Calculations on Pd impurity in the Σ27 (115)/[1-10] symmetrical tilt grain boundary of fcc Cu (one solute per 1.00 nm² of GB, occupying the Cu site that is most compressed) with DFT-r2SCAN (remark: this method missed its lab check) yield a segregation energy from a substitutional site in bulk Cu (negative if bound) of 0.16 eV.